First-principles data

CsCuHgF6 (space group Imma) by HSE06 -> theoretical band gap 2.73 eV
Ca2La3Si3O13 (space group P63/m) by HSE06 -> theoretical band gap 1.44 eV
HgAsP (space group R3m) by GW (G₀W₀@r2SCAN) -> theoretical band gap 1.08 eV
K2LiVF6 (space group Fm-3m) by HSE06 -> theoretical band gap 3.54 eV